Calculated properties

r2SCAN, averaged at 300 K gives Sr2AlSbO6 (I4/mmm) an average effective mass of holes of 1.88 m_0.
r2SCAN+rVV10, averaged at 300 K predicts that NbRbS3 (Cmc2_1) has an average effective mass of holes of 1.58 m_0.
a calculation of effective masses (r2SCAN on HSE06's structure, without spin-orbit coupling) predicts that SrLaCuS3 (Pnma) has an average effective mass of holes of 1.11 m_0, an electron effective mass for density of states calculations of 1.42 m_0, an electron effective mass in the lightest direction of 0.55 m_0, a maximum directional electron effective mass of 2.26 m_0, a CB to CB+1 separation ΔE at the CBM k-point of 0.51 eV and a hole DOS mass of 1.05 m_0.
a calculation of effective masses (r2SCAN on HSE06+D3's structure, without spin-orbit coupling) predicts that GaSeBr (R3m) has an average effective mass of holes of 1.31 m_0, an electron effective mass for density of states calculations of 0.20 m_0, an electron effective mass in the lightest direction of 0.16 m_0, a maximum directional electron effective mass of 0.37 m_0, a CB to CB+1 separation ΔE at the CBM k-point of 3.49 eV and a hole DOS mass of 3.42 m_0.
r2SCAN, averaged at 300 K gives cadmium hydroxide bromide (Pnma) an average effective mass of holes of 1.15 m_0.
r2SCAN+rVV10, averaged at 300 K gives Ac2O2Te (P-3m1) an average effective mass of holes of 0.85 m_0.
r2SCAN, averaged at 300 K gives ThOS (P4/nmm) an average effective mass of holes of 0.85 m_0.
r2SCAN, averaged at 300 K predicts that OsFeP8 (C2) has an average effective mass of holes of 0.58 m_0.
r2SCAN+rVV10, averaged at 300 K predicts that thallous perrhenate (I4_1/a) has an average effective mass of holes of 1.46 m_0.
r2SCAN+rVV10, without spin-orbit coupling, averaged at 300 K predicts that Au2K5AsO4 (P-42m) has an average effective mass of holes of 0.50 m_0.
r2SCAN, averaged at 300 K predicts that scandium digermanate (Fd-3m) has an average effective mass of holes of 2.32 m_0.
r2SCAN+rVV10, averaged at 300 K predicts that Tl2TeO6 (P321) has an average effective mass of holes of 2.86 m_0.
r2SCAN, averaged at 300 K gives CrAgGeS4 (Pm) an average effective mass of holes of 1.15 m_0.
r2SCAN+rVV10, averaged at 300 K gives MnLiSb (F-43m) an average effective mass of holes of 1.27 m_0.
a calculation of effective masses (r2SCAN on HSE06+D3's structure, without spin-orbit coupling) predicts that Sc2CBr2 (P-3m1) has an average effective mass of holes of 1.04 m_0, an electron effective mass for density of states calculations of 1.97 m_0, a lowest eigenvalue of the electron effective-mass tensor at the r2SCAN level of 0.42 m_0, a maximum directional electron effective mass of 3.09 m_0, a CB to CB+1 separation ΔE at the CBM k-point of 3.26 eV and a hole DOS mass of 2.06 m_0.
r2SCAN, averaged at 300 K gives Ga3LiSb2Se2 (P-4m2) an average effective mass of holes of 0.41 m_0.
r2SCAN, averaged at 300 K gives TlCs2SbBr6 (Fm-3m) an average effective mass of holes of 0.17 m_0.
a calculation of effective masses (r2SCAN on HSE06's structure, without spin-orbit coupling) gives Sr3PbSe2S2 (I4/mmm) an average effective mass of holes of 0.25 m_0, an electron effective mass for density of states calculations of 0.57 m_0, an electron effective mass in the lightest direction of 0.16 m_0, a maximum directional electron effective mass of 2.34 m_0, a CB to CB+1 separation ΔE at the CBM k-point of 0.23 eV and a hole DOS mass of 0.96 m_0.
r2SCAN, averaged at 300 K gives SnSr3S4 (Fmm2) an average effective mass of holes of 0.33 m_0.
a calculation of effective masses (r2SCAN on HSE06's structure, without spin-orbit coupling) predicts that paraelectric hexagonal GaYO3 has an average effective mass of holes of 1.41 m_0, an electron effective mass for density of states calculations of 0.38 m_0, an electron effective mass in the lightest direction of 0.36 m_0, a maximum directional electron effective mass of 0.43 m_0, a CB to CB+1 separation ΔE at the CBM k-point of 1.23 eV and a hole DOS mass of 2.08 m_0.
r2SCAN, averaged at 300 K predicts that Y2CaH4O2 (I4/mmm) has an average effective mass of holes of 0.43 m_0.
r2SCAN, averaged at 300 K predicts that HgPb2Br6 (R-3) has an average effective mass of holes of 2.31 m_0.
r2SCAN+rVV10, averaged at 300 K gives Pb2SeBr2 (P-3m1) an average effective mass of holes of 0.62 m_0.
r2SCAN+rVV10, averaged at 300 K gives ScSr2O3Cl (P4/nmm) an average effective mass of holes of 1.75 m_0.
a calculation of effective masses (r2SCAN on HSE06's structure, without spin-orbit coupling) gives YGeSbO6 (P312) an average effective mass of holes of 4.62 m_0, an electron effective mass for density of states calculations of 0.43 m_0, an electron effective mass in the lightest direction of 0.41 m_0, a maximum directional electron effective mass of 0.51 m_0, a CB to CB+1 separation ΔE at the CBM k-point of 2.76 eV and a hole DOS mass of 14.20 m_0.
a calculation of effective masses (r2SCAN on HSE06's structure, without spin-orbit coupling) gives Al2LiSbO6 (R3) an average effective mass of holes of 3.57 m_0, an electron effective mass for density of states calculations of 0.49 m_0, an electron effective mass in the lightest direction of 0.48 m_0, a maximum directional electron effective mass of 0.54 m_0, a CB to CB+1 separation ΔE at the CBM k-point of 3.87 eV and a hole DOS mass of 10.20 m_0.
Experiment gives BaO (phase not stated) an electron mass of 0.59 m_e (600 K, Hall mobility). a calculation of effective masses (r2SCAN on HSE06's structure, without spin-orbit coupling) gives BaO (F-43m) an average effective mass of holes of 2.326 m_0, an electron effective mass for density of states calculations of 0.416 m_0, an electron effective mass in the lightest direction of 0.421 m_0, a maximum directional electron effective mass of 0.421 m_0, a CB to CB+1 separation ΔE at the CBM k-point of 4.78 eV and a hole DOS mass of 8.13 m_0.
a calculation of effective masses (r2SCAN on HSE06's structure, without spin-orbit coupling) gives AgBa2LiH6 (P4/mmm) an average effective mass of holes of 0.19 m_0, an electron effective mass for density of states calculations of 1.14 m_0, an electron effective mass in the lightest direction of 0.53 m_0, a maximum directional electron effective mass of 0.56 m_0, a CB to CB+1 separation ΔE at the CBM k-point of 0.00 eV and a hole DOS mass of 0.18 m_0.
r2SCAN, averaged at 300 K gives ordered Sr0.5Ca0.5Cu2O2 (I-4m2) an average effective mass of holes of 2.48 m_0.
r2SCAN, averaged at 300 K predicts that CdCu2SiS4 (Pmn2_1) has an average effective mass of holes of 1.17 m_0.
r2SCAN, averaged at 300 K gives InTlCl2 (C2/m) an average effective mass of holes of 0.48 m_0.
r2SCAN+rVV10, averaged at 300 K predicts that CsNiI3 (P63/mmc) has an average effective mass of holes of 2.29 m_0.